Simulation summary

Crystal; Symmetry; Functional; Result
CoSe5; P2/m; DFT-r2SCAN; "mean Bader basin volume (Co) 10.5 Å³; mean Bader basin volume (Se) 23.3 Å³"
Nb3PdAu; I4mm; DFT-r2SCAN; "mean Bader basin volume (Nb) 16.1 Å³; mean Bader basin volume (Pd) 17.6 Å³; mean Bader basin volume (Au) 20.1 Å³"
V4WCr3; Pmmm; DFT-r2SCAN; "mean Bader basin volume (V) 11.1 Å³; mean Bader basin volume (W) 19.4 Å³; mean Bader basin volume (Cr) 13.8 Å³"
K3Ce2PaTe6; C2/m; r2SCAN+rVV10; "mean Bader basin volume (K) 22.4 Å³; mean Bader basin volume (Ce) 23.4 Å³; mean Bader basin volume (Pa) 24.7 Å³; mean Bader basin volume (Te) 51.6 Å³"
Be3Mn4Ge3O12Se; P-43n; r2SCAN+U; "mean Bader basin volume (Be) 1.4 Å³; mean Bader basin volume (Mn) 13.2 Å³; mean Bader basin volume (Ge) 7.9 Å³; mean Bader basin volume (O) 15.7 Å³; mean Bader basin volume (Se) 39.9 Å³"
PdPtCu2; Fm-3m; DFT-r2SCAN; "mean Bader basin volume (Pd) 15.0 Å³; mean Bader basin volume (Pt) 17.7 Å³; mean Bader basin volume (Cu) 10.3 Å³"
Ti5Zn2Ga5; C2/m; DFT-r2SCAN; "mean Bader basin volume (Ti) 12.0 Å³; mean Bader basin volume (Zn) 15.3 Å³; mean Bader basin volume (Ga) 19.2 Å³"
Sr2Pd4GeSb3; P-4m2; DFT-r2SCAN; "mean Bader basin volume (Sr) 19.2 Å³; mean Bader basin volume (Pd) 22.2 Å³; mean Bader basin volume (Ge) 20.7 Å³; mean Bader basin volume (Sb) 25.8 Å³"
Rb2KUO4; C2/m; r2SCAN+U; "mean Bader basin volume (Rb) 24.8 Å³; mean Bader basin volume (K) 18.4 Å³; mean Bader basin volume (U) 16.3 Å³; mean Bader basin volume (O) 16.1 Å³"
Ni2Pt5Ge; Pbam; DFT-r2SCAN; "mean Bader basin volume (Ni) 9.9 Å³; mean Bader basin volume (Pt) 16.6 Å³; mean Bader basin volume (Ge) 11.0 Å³"
ZrCu4Al8; I4/mmm; DFT-r2SCAN; "mean Bader basin volume (Zr) 16.6 Å³; mean Bader basin volume (Cu) 18.8 Å³; mean Bader basin volume (Al) 12.0 Å³"
Fr2NaRhF6; Fm-3m; DFT-r2SCAN; "mean Bader basin volume (Fr) 33.9 Å³; mean Bader basin volume (Na) 9.0 Å³; mean Bader basin volume (Rh) 11.8 Å³; mean Bader basin volume (F) 14.3 Å³"
MgAlO(PO4); P2_1/c; DFT-r2SCAN; "mean Bader basin volume (Mg) 5.0 Å³; mean Bader basin volume (Al) 3.5 Å³; mean Bader basin volume (P) 2.7 Å³; mean Bader basin volume (O) 16.7 Å³"
Sc5NiGa2; Pbam; DFT-r2SCAN; "mean Bader basin volume (Sc) 13.0 Å³; mean Bader basin volume (Ni) 29.7 Å³; mean Bader basin volume (Ga) 31.3 Å³"
LaRhTeO6; P-31c; DFT-r2SCAN; "mean Bader basin volume (La) 19.3 Å³; mean Bader basin volume (Rh) 12.1 Å³; mean Bader basin volume (Te) 8.7 Å³; mean Bader basin volume (O) 13.9 Å³"
AcCoC2; Amm2; DFT-r2SCAN; "mean Bader basin volume (Ac) 22.4 Å³; mean Bader basin volume (Co) 13.5 Å³; mean Bader basin volume (C) 11.3 Å³"
CeAsOSe2; P2_1/m; DFT-r2SCAN; "mean Bader basin volume (Ce) 18.2 Å³; mean Bader basin volume (As) 21.0 Å³; mean Bader basin volume (O) 12.2 Å³; mean Bader basin volume (Se) 29.9 Å³"
Hf2Co2Sn; P4/mbm; DFT-r2SCAN; "mean Bader basin volume (Hf) 14.2 Å³; mean Bader basin volume (Co) 16.4 Å³; mean Bader basin volume (Sn) 23.3 Å³"
NaMnSeS; Pmmn; DFT-r2SCAN; "mean Bader basin volume (Na) 9.2 Å³; mean Bader basin volume (Mn) 11.1 Å³; mean Bader basin volume (Se) 34.4 Å³; mean Bader basin volume (S) 26.2 Å³"
K6PuO6; R-3; r2SCAN+U; "mean Bader basin volume (K) 20.0 Å³; mean Bader basin volume (Pu) 14.3 Å³; mean Bader basin volume (O) 17.3 Å³"
Rb2PtNpO6; I4/mmm; DFT-r2SCAN; "mean Bader basin volume (Rb) 24.4 Å³; mean Bader basin volume (Pt) 18.8 Å³; mean Bader basin volume (Np) 13.6 Å³; mean Bader basin volume (O) 14.6 Å³"
Sc3IrIn2; Cmmm; DFT-r2SCAN; "mean Bader basin volume (Sc) 11.8 Å³; mean Bader basin volume (Ir) 30.4 Å³; mean Bader basin volume (In) 28.2 Å³"
Y5Ir4Ag; P4/mmm; DFT-r2SCAN; "mean Bader basin volume (Y) 14.3 Å³; mean Bader basin volume (Ir) 27.0 Å³; mean Bader basin volume (Ag) 27.8 Å³"
Co4Ni2Ir3; C2/m; DFT-r2SCAN; "mean Bader basin volume (Co) 10.2 Å³; mean Bader basin volume (Ni) 10.4 Å³; mean Bader basin volume (Ir) 15.7 Å³"
AuInZrTe3; Cmcm; r2SCAN+rVV10; "mean Bader basin volume (Au) 23.6 Å³; mean Bader basin volume (In) 25.9 Å³; mean Bader basin volume (Zr) 15.4 Å³; mean Bader basin volume (Te) 33.6 Å³"
Hf3NiAu2Zn3; P-62m; DFT-r2SCAN; "mean Bader basin volume (Hf) 14.1 Å³; mean Bader basin volume (Ni) 15.7 Å³; mean Bader basin volume (Au) 24.9 Å³; mean Bader basin volume (Zn) 14.9 Å³"
HfZrMoPt; F-43m; DFT-r2SCAN; "mean Bader basin volume (Hf) 13.7 Å³; mean Bader basin volume (Zr) 13.3 Å³; mean Bader basin volume (Mo) 20.6 Å³; mean Bader basin volume (Pt) 24.5 Å³"
TiCrGaC; P-3m1; DFT-r2SCAN; "mean Bader basin volume (Ti) 9.6 Å³; mean Bader basin volume (Cr) 10.0 Å³; mean Bader basin volume (Ga) 20.3 Å³; mean Bader basin volume (C) 11.6 Å³"
CaMn2O(PO4)2; Pnma; r2SCAN+U; "mean Bader basin volume (Ca) 12.1 Å³; mean Bader basin volume (Mn) 8.3 Å³; mean Bader basin volume (P) 2.7 Å³; mean Bader basin volume (O) 14.7 Å³"
Y3Mg2Ag3; Immm; DFT-r2SCAN; "mean Bader basin volume (Y) 18.2 Å³; mean Bader basin volume (Mg) 18.0 Å³; mean Bader basin volume (Ag) 33.0 Å³"
Er3ONS2; C2/m; DFT-r2SCAN; "mean Bader basin volume (Er) 14.3 Å³; mean Bader basin volume (O) 13.2 Å³; mean Bader basin volume (N) 17.5 Å³; mean Bader basin volume (S) 28.5 Å³"
Sc2RhGe2; P4/mbm; DFT-r2SCAN; "mean Bader basin volume (Sc) 11.4 Å³; mean Bader basin volume (Rh) 23.0 Å³; mean Bader basin volume (Ge) 20.6 Å³"